First-principles data

Compound  Case  Method  Remark  C_Q (e²qQ/h) of ¹⁷O [MHz]  Asymmetry η_Q of the quadrupole coupling tensor
low-density amorphous structure of InGaZnO4 at 5.24 grams per cubic centimetre  O atom (bonded to 1 In and 2 Ga; 3.26 Å from the defect) at an O vacancy (charge +2; the missing O was bonded to 1 Ga and 2 Zn; nearest metals Zn at 2.1 Å, Zn at 3.1 Å, Zn at 3.3 Å, Zn at 3.4 Å and In at 3.4 Å)  DFT-r2SCAN  such values missed their lab check; a learned potential made the glass; includes a lasting rearrangement of the glass  6.60  0.08